Rb3SO4F in P-43m, cubic; HSE06 (remark: without LO-TO splitting); top zone-centre optical mode: 1101 cm-1
Heusler HfPd2Sn in Fm-3m, -0.8% biaxial strain in the (001) plane; PBEsol (remark: without LO-TO splitting); top zone-centre optical mode: 148 cm-1
NbTaLi2O6 in Amm2, orthorhombic; PBEsol (remark: without LO-TO splitting); top zone-centre optical mode: 874 cm-1
HfSe2 in P2_1/c, monoclinic; PBEsol (remark: without LO-TO splitting); top zone-centre optical mode: 242 cm-1
Sn3Se4Te2 in P-3m1, on the lattice of Pt3Se4Te2; r2SCAN+rVV10 (remark: without LO-TO splitting); top zone-centre optical mode: 245 cm-1
zincblende MgSe, ε_biax = +2.4% in the (111) plane; r²SCAN (remark: without LO-TO splitting); top zone-centre optical mode: 263 cm-1
Cr3Nb in Immm, orthorhombic; HSE12s (remark: without LO-TO splitting); top zone-centre optical mode: 327 cm-1
Au2SiSe3 in Cmc2_1, orthorhombic; PBEsol (remark: without LO-TO splitting); top zone-centre optical mode: 429 cm-1
ilmenite-type NaNbO3 in R-3; HSE06 (remark: without LO-TO splitting); top zone-centre optical mode: 814 cm-1
AlIn2ScN4 in Cmmm, orthorhombic; PBEsol (remark: without LO-TO splitting); top zone-centre optical mode: 644 cm-1
NiAlP in F-43m; SOGGA11 (remark: without LO-TO splitting); top zone-centre optical mode: 280 cm-1
AlGa2InAs4 in Pmm2, orthorhombic, +2.4% (100) biaxial strain, out-of-plane dimension fixed; SevenNet-0 (machine-learned potential) (remark: without LO-TO splitting); top zone-centre optical mode: 310 cm-1
GaZn2Rh6Hf3 in Immm, orthorhombic, pressurized to 10 GPa; r²SCAN (remark: without LO-TO splitting); top zone-centre optical mode: 227 cm-1
CdNa2Br4 in Cmmm, orthorhombic; PBEsol (remark: without LO-TO splitting); top zone-centre optical mode: 185 cm-1
SrBaLi2Sb2 in P-4m2, tetragonal; SevenNet-l3i5 (machine-learned potential) (remark: without LO-TO splitting); top zone-centre optical mode: 268 cm-1
Au4Nb3TaLa2 in C222, orthorhombic; PET-OMat-S (machine-learned potential) (remark: without LO-TO splitting); top zone-centre optical mode: 189 cm-1
Al4SbP3 in P2_1, monoclinic; PET-OMAD-S+D3(BJ) (machine-learned potential) (remark: without LO-TO splitting); top zone-centre optical mode: 447 cm-1
GaBP2 in P3m1; PET-OMAD-S (machine-learned potential) (remark: without LO-TO splitting); top zone-centre optical mode: 698 cm-1
GaCo4Y in F-43m, cubic, [001] axis strained uniaxially by -1%; r²SCAN (remark: without LO-TO splitting); top zone-centre optical mode: 287 cm-1
MgGeP2 in I-42d, +1% biaxial strain in the (100) plane; PBEsol (remark: without LO-TO splitting); top zone-centre optical mode: 376 cm-1
AuAgCl4 in C2/c, monoclinic; rVV10 (remark: without LO-TO splitting); top zone-centre optical mode: 321 cm-1
CuAl2-type NiZr2, [110] axis strained uniaxially by +1.5%; PBEsol (remark: without LO-TO splitting); top zone-centre optical mode: 227 cm-1
HgRbKTe in F-43m, cubic; WC (remark: without LO-TO splitting); top zone-centre optical mode: 102 cm-1
Ga2CaSr in Amm2, orthorhombic; PBEsol (remark: without LO-TO splitting); top zone-centre optical mode: 196 cm-1